{"formula": "Ti3Ni7", "sg": "C2/m, monoclinic", "xc": "r²SCAN", "average net Bader charge per Ti atom [e]": 1.41, "average net Bader charge per Ni atom [e]": -0.60}
{"formula": "TlTa(PO4)2", "sg": "C2/m, monoclinic", "xc": "r²SCAN", "average net Bader charge per Tl atom [e]": 0.89, "average net Bader charge per Ta atom [e]": 3.16, "average net Bader charge per P atom [e]": 3.89, "average net Bader charge per O atom [e]": -1.48}
{"formula": "V5IrPt4", "sg": "P4/mmm", "xc": "r²SCAN", "distance between the nearest vanadium and iridium atoms [angstrom]": 2.65, "first-neighbor distance r(Pt–Pt) [angstrom]": 2.71, "first-neighbor distance r(V–V) [angstrom]": 2.71}
{"formula": "FeScF6", "sg": "R-3, rhombohedral", "xc": "GW (G0W0 from r²SCAN)", "computed band-gap energy [eV]": 6.59}
{"formula": "Na2Li2TiSe4", "sg": "I-42m, tetragonal", "xc": "r²SCAN+rVV10", "average volume per atom [Å3/atom]": 27.2}
{"formula": "PbMgSn2Cl8", "sg": "P2/m", "xc": "r²SCAN+rVV10 shifted to the HSE06 gap", "refractive index n (λ → ∞)": 2.04, "optical dielectric constant": 4.15, "RI at 589 nm": 2.12, "long-wavelength Δn": 0.041, "optical anisotropy Δn (589 nm)": 0.038, "Abbe value": 17}
{"formula": "Hf2Ni9Zn", "sg": "P4/mmm, tetragonal", "xc": "r²SCAN", "average net Bader charge per Hf atom [e]": 1.59, "average net Bader charge per Ni atom [e]": -0.39, "average net Bader charge per Zn atom [e]": 0.31}
{"formula": "Rb2CeAg2Se4", "sg": "C2/m, monoclinic", "xc": "r²SCAN+rVV10 shifted to the HSE06 gap", "refractive index n (λ → ∞)": 2.52, "optical dielectric constant": 6.36, "RI at 589 nm": 2.78, "long-wavelength Δn": 0.340, "optical anisotropy Δn (589 nm)": 0.597, "absorption threshold for vertical transitions at α = 1 μm⁻¹ [eV]": 1.46}